* InGaZnO4 in a low-density amorphous state at 5.53 g/cm³, O atom (neighbours Ga at 1.82 Å (which has 4 O), Zn at 1.96 Å (4 O), In at 2.05 Å (5 O); 3.49 Å from the defect) at an O vacancy holding one H (charge +1; as H on metal; the missing O was bonded to 1 Ga and 2 Zn; nearest metals Ga at 1.7 Å, Zn at 1.8 Å, Zn at 2.4 Å, Zn at 3.3 Å and Zn at 3.4 Å): r2SCAN ΔSCF (remark: not checked against measurements; a learned potential made the glass; without the cell's charged background, about 0.2 eV higher per unit of positive charge) E_B(O 1s) − ⟨E_B(O 1s, defect-free film)⟩ -0.01 eV